At the DFT (r2SCAN) level, a perovskite lanthanum lutetium oxide(010) slab (a half-occupied layer of LaO termination above O) shows a lowest empty surface level below the bottom of the conduction band of 1.54 eV and an azimuthally averaged tensile surface stress of 0.3 N/m.
According to hybrid DFT (HSE06), a B3 magnesium telluride(110) slab (MgTe termination above MgTe, from the bulk band edges) has a conduction band minimum below the vacuum level of 3.03 eV.
According to DFT (r2SCAN), the (010) surface plane of matteuccite (NaHSO$_{4}$·H$_{2}$O) (O (out of HO) termination above H (out of HO) and H) has a calculated surface bandgap E$_{g}$ of 5.83 eV.
According to hybrid DFT (HSE06), Sc on Hf's site next to Y on Hf's site in monoclinic HfO2 (P21/c) (remark: the host may rearrange around Sc_Hf–Y_Hf(+2); the host may rearrange around Sc_Hf(+1); the host may rearrange around Y_Hf(+1)) has a binding energy of the complex (Fermi level at the host's own trapped hole's level, energy cost of separating the pair) of 1.17 eV.
According to hybrid DFT (HSE06), a configurationally random alloy of Al$_{x}$B$_{1-x}$P (x = 0.923) (F$\bar{4}$3m) has a calculated SOC-corrected band gap of 2.16 eV and a calculated bowing parameter b of the energy gap of 1.18 eV.
At the r2SCAN with HSE06 band edges level, F substituting for Te ($\mathrm{F_{Te}}$) in CoGeTe (Pbca) (in the growth that favours it most) shows a formation energy with the Fermi level at midgap of 2.25 eV.
At the hybrid DFT (HSE06) level, the Si–H complex ($\mathrm{Si_{As}}$–$\mathrm{H_{i}}$) in cubic gallium monoarsenide shows a binding energy of the complex ($\mathrm{Si_{As}}^{-1}$ + $\mathrm{H_{i}}^{+1}$ -> ($\mathrm{Si_{As}}$–$\mathrm{H_{i}}$)$^{0}$, energy cost of separating the pair) of 0.91 eV.
At the hybrid DFT (HSE06) level, C substituting for O ($\mathrm{C_{O}}$) in hexagonal lanthanum sesquioxide shows a metastable (+1/0) donor level above the valence band of 2.99 eV and a metastable (+1/0) donor level below the conduction band of 2.32 eV.